RuPdGe [P4/nmm], +1.5% biaxial strain in the (001) plane | AM05 | magnetic moment per atom 0.01 μB per atom
Ag2HgV2O7 [P-421m] | DFT (r2SCAN) | magnetic moment per atom 0.00 μB per atom